DFT results

1. rhombohedral Al₃CrO₆ [R3]: r2SCAN, with HSE06's ε∞ static dielectric constant ε0 10.1
2. VCo2Ni [R-3m], (01-12) surface: GGA-PBEsol surface energy σ 3.08 J/m^2